Computed values

amorphous HfO2 surface with an OH density of 6.7 nm⁻², reaction [C3H4F3S]* + Hf(NMe2)4 → NMe2* + [C3H4F3S]Hf(NMe2)3 (Hf(NMe2)4 = tetrakis(dimethylamido)hafnium) at a full inhibitor layer of CF3C2H4SH (bound by CF3C2H4SH + OH* → C3H4SF3* + H2O; 3.3 per nm²), 1.19 nm² slab cell, gas phase at 10 Pa | transition-state theory on r2SCAN+rVV10 (remark: not checked against measurements; from a constrained structure, not a true saddle; one patch of a glass that a learned potential made; with estimated vibrations) | log10 of the prefactor of the reaction from the adsorbed state in s⁻¹ at 250 °C 7.2 | log10 k_fwd (k_fwd in s⁻¹, adsorbed reactant) at 250 °C -8.2
pristine TiN(100), reaction Mo(CO)6 → Mo(CO)5* + CO* at a full inhibitor layer of bis(dimethylamino)dimethylsilane (bound by SiMe2(NMe2)2 → SiC4H12N* + C2H6N*; 1.1 per nm²), A = 1.78 nm² per cell | rev-vdW-DF2//r2SCAN+rVV10 (remark: not checked against measurements) | reaction energy with the products still adsorbed, referenced to the separated reactants -0.04 eV
methyl-terminated amorphous SiO2 with residual OH (2.8 Si-CH3 and 1.4 OH per nm²), a model of SiOCH, reaction [C7H17NO2Si]H* + Ru(EtCp)2 → [C7H17NO2Si]Ru(EtCp)* + EtCpH (Ru(EtCp)2 = bis(ethylcyclopentadienyl)ruthenium) at a full inhibitor layer of (3-aminopropyl)triethoxysilane (bound by APTES + H* → SiC7H18NO2* + C2H6O; 0.7 per nm²), 1.45 nm² slab cell, gas phase at 10 Pa | transition-state theory on optB88-vdW//r2SCAN+rVV10 (remark: not checked against measurements; an unconfirmed saddle; one patch of a glass that a learned potential made; the slab may have a lower form; with estimated vibrations) | Arrhenius activation energy for reaction from the adsorbed state (250 °C) 2.01 eV | log10 k_fwd (k_fwd in s⁻¹, adsorbed reactant) at 250 °C -6.2 | log10(k_rev/s⁻¹) at 250 °C 12.9 | log10 of the reactive sticking coefficient at 250 °C -18.0